Simulation summary

RbRuO2 (Cmcm)
functional: HSE06 hybrid DFT
calculated minimum direct band gap: 3.08 eV